Calculated properties

We ran MACE-MPA-0 (machine-learned potential) on Si$_{13}$C (space group Imm2) and found that its shear modulus (Hill average) is 45.23 GPa, its Young's modulus (Hill average) is 113.6 GPa, its Poisson's ratio (Hill average) is 0.256 and its Vickers hardness (empirical estimate) is 6.829 GPa.
We ran GGA-PBEsol on In$_{2}$Sc$_{3}$YN$_{6}$ (space group C2) and found that its shear modulus (Hill average) is 113.0 GPa, its Young's modulus (Hill average) is 283.1 GPa and its Poisson's ratio (Hill average) is 0.253.
We ran PET-MAD-S 1.6 (machine-learned potential) on ZnHf$_{2}$Si (space group P2$_{1}$/m) and found that its shear modulus (Hill average) is 71.57 GPa, its Young's modulus (Hill average) is 180.4 GPa, its Poisson's ratio (Hill average) is 0.260, its longitudinal speed of sound in a polycrystal is 4.560 km/s, its transverse speed of sound in a polycrystal is 2.595 km/s and its elastic Debye temperature is 330.2 K.
We ran PET-MAD-S 1.6 (machine-learned potential) on Zr3S (space group Cmcm) and found that its shear modulus (Hill average) is 51.01 GPa, its Young's modulus (Hill average) is 132.8 GPa, its Poisson's ratio (Hill average) is 0.301, its longitudinal speed of sound in a polycrystal is 5.278 km/s, its transverse speed of sound in a polycrystal is 2.814 km/s and its elastic Debye temperature is 346.6 K.